Simulation summary

rhombohedral SnSe$_{2}$ (#166), 2D form, 3 ML by HSE06+D3 → ionization energy 6.5 eV
CsTlF2 (C2/m), (010) surface, 8.3 Å film by r2SCAN+D4 → ionization energy 5.4 eV
orthorhombic CuInS$_{2}$ (010) (#62), film 9.5 angstroms in thickness by BLYP → ionization energy 4.9 eV; vs expt.: CuInS2 (I-42d): ionisation energy 5.05 eV
(010) Al2MnWO8 surface (Cmmm, orthorhombic), 9.7 Å slab by AM05 → ionization energy 6.5 eV
Cs3Ag2Cl3Br2 (I4/mmm), (100) surface, 10.2 Å film by HISS → ionization energy 6.2 eV
InSnBr3 (R3c), (11-20) surface, 15.9 Å film by HISS → ionization energy 6.1 eV
cubic Na$_{2}$LiRhH$_{6}$ (110) (#225), film 10.2 angstroms in thickness by hybrid DFT (HSE06) → ionization energy 6.3 eV
(100) BeAg2SnS4 surface (I-42m, tetragonal), 5.2 Å slab by mBEEF → ionization energy 5.8 eV
Ba2RuO2Se2 (C2/m), (010) surface, 4.0 Å film by DFT (r2SCAN) → ionization energy 3.6 eV
monoclinic SnSeTe (110) (#12), film 3.8 angstroms in thickness by DFT (r2SCAN) → ionization energy 6.0 eV
RhTeBr, sulfur dopant on a bromine site in a sheet, 1/12 substitution by hybrid DFT (HSE06) → ionization energy 6.0 eV
hexagonal LaScO$_{3}$ (11$\bar{2}$0) (#187), film 11.9 angstroms in thickness by mBEEF → ionization energy 5.3 eV
trigonal CsTlTe (11$\bar{2}$0) (#156), film 14.9 angstroms in thickness by r2SCAN+SOC → ionization energy 3.0 eV
monoclinic In$_{2}$ZrSe$_{3}$ (#11), 2D form, number of layers: 1 by sX-LDA → ionization energy 4.5 eV
Rb4IrO4 (I4/m), (100) surface, 4.1 Å film by DFT (r2SCAN) (remark: not the ground state) → ionization energy 1.4 eV
rhombohedral HgIn$_{4}$As$_{4}$Se (11$\bar{2}$0) (#160), film 8.6 angstroms in thickness by DFT (PBEsol) → ionization energy 5.0 eV
In$_{2}$PSb, film, in (110) orientation,, film thickness ~9 Å by hybrid DFT (HSE06) → ionization energy 5.2 eV
orthorhombic MgHgS$_{2}$ (100) (#33), film 7.1 angstroms in thickness by DFT (r2SCAN) → ionization energy 6.3 eV
tetragonal ZnSb$_{2}$ (100) (#96), film 8.9 angstroms in thickness by DFT (r2SCAN) → ionization energy 5.1 eV
Ga3Al2P5 (Imm2), (100) surface, 3.9 Å film by DFT (LDA) → ionization energy 6.0 eV
NaSbS2, (001) film, about 11 Å thick by optB88-vdW → ionization energy 4.7 eV
orthorhombic Ga$_{5}$NP$_{4}$ (100) (#44), film 5.6 angstroms in thickness by DFT (r2SCAN) → ionization energy 5.5 eV
trigonal InAl$_{3}$P$_{2}$Sb$_{2}$ (11$\bar{2}$0) (#156), film 10.4 angstroms in thickness by DFT (PBEsol) → ionization energy 5.0 eV
cubic ThS$_{2}$ (111) (#225), film 11.4 angstroms in thickness by PBEsol+SOC → ionization energy 6.2 eV
Ga$_{2}$TeS, neutral sulfur on the tellurium site in a sheet, 32 atoms per supercell by r2SCAN+D3(BJ)-ATM (remark: doubtful) → ionization energy 5.8 eV
tetragonal SrYSe$_{2}$F (101) (#129), film 7.8 angstroms in thickness by HSE03 → ionization energy 4.5 eV
cubic Cs$_{2}$KRhCl$_{6}$ (110) (#225), film 7.4 angstroms in thickness by SG4 → ionization energy 5.0 eV
HfTiSSe$_{3}$, 2D form by r2SCAN+D3(BJ)-ATM → ionization energy 5.7 eV
monoclinic HfZrS$_{2}$Se$_{2}$ (#12), 2D form, 5 ML by HSE06+D3(BJ) → ionization energy 6.4 eV
K2VBr6 (C2/m), (001) surface, 11.8 Å film by hybrid DFT (HSE06) → ionization energy 6.9 eV
monoclinic SnGeS$_{2}$Se$_{2}$ (#11), 2D form, number of layers: 1 by r2SCAN+rVV10 (remark: doubtful) → ionization energy 6.5 eV
tetragonal ZrGeO$_{4}$ (101) (#88), film 4.4 angstroms in thickness by DFT (PBEsol) → ionization energy 7.1 eV